At the rMS-RPBEl level, K2AuAgO4 (Pm) shows a calculated widest gap near the Fermi level of 1.181 eV and a calculated gap between filled and empty levels of 1.181 eV. At the HSE12 level, alpha-molybdenum trioxide shows a calculated widest gap near the Fermi level of 3.706 eV and a calculated gap between filled and empty levels of 3.706 eV. As measured, it has a band gap of 2.9 eV.